## Ga at a Σ = 13 (320)[001] symmetric tilt GB in face-centred cubic Cu, one solute atom per 0.69 nm²
RPBE results
remark: only its sign in r2SCAN was checked against measurements
Rice-Wang strengthening energy per solute atom (positive = strengthening, negative = embrittling), solute left at its as-cleaved site: -0.18 eV

## IrAl (CsCl prototype), Σ3 (112)[1-10] symmetric tilt grain boundary, Mo on Ir site, one solute atom per 0.88 nm²
DFT (PBEsol) results
remark: not checked against measurements
effect of solute on work of separation, per solute atom, Rice-Wang (positive = cohesion-enhancing, negative = embrittling), ground-state solute site on either fracture surface: 0.74 eV